DFT results

- Ti3TaN4 (100) [Pm-3m, #221]: the study of adsorption in HSE06+D4 (starting from r²SCAN's structures) ΔE_ads of H (HSE06-D4) -0.48 eV, E_ads of OH (HSE06+D4) -1.39 eV, HSE06+D4 adsorption energy difference ΔE_H* − ΔE_OH* 0.91 eV
- Cu7Au6 (0001) [R-3m, #166]: the study of adsorption in HSE06+D4 (starting from r²SCAN's structures) ΔE_ads of H (HSE06-D4) -0.18 eV, ΔE_ads of S (HSE06-D4) -0.96 eV, hydrogen adsorption energy minus sulfur adsorption energy using HSE06 with the D4 dispersion correction 0.78 eV
- HfNiBi (100) [Pmma, #51]: the study of adsorption in HSE06+D4 (starting from r²SCAN's structures) ΔE_ads of H (HSE06-D4) -1.17 eV
- TiV3 [P4/nmm], (001) surface: the study of adsorption in HSE06+D4 (starting from r²SCAN's structures) ΔE_ads of H (HSE06-D4) -1.02 eV